First-principles data

## gaseous WHF, name: fluorohydridotungsten
PBE0-D3(BJ)//ωB97X-D3(BJ) results
remark: not checked against measurements; a ground state's spin is unsure
EA (adiabatic): 1.00 eV
anion vertical electron detachment energy (VEDE): 1.15 eV

## gaseous CHFCl, name: chlorofluoromethyl radical
r²SCAN-D4//ωB97X-D3(BJ) results
remark: this method's mean absolute error is over its lab check's limit
EA (adiabatic): 0.93 eV

## gaseous SnMe3(Me-amd), name: (N,N'-dimethylacetamidinato)trimethyltin
B2GP-PLYP-D3(BJ)//ωB97X-D3(BJ) results
remark: not checked against measurements; the ion is at best metastable
adiabatic electron affinity (rearranged anion): -0.44 eV
vertical detachment energy (VDE) of the structurally rearranged anion: 1.44 eV

## gaseous HfMe(NMe2), name: (dimethylamido)(methyl)hafnium
ωB97M-V//ωB97X-D3(BJ) results
remark: not checked against measurements; the spin-orbit correction may lower a closed shell slightly too much; more diffuse functions might bind the anion more
EA (adiabatic): 0.10 eV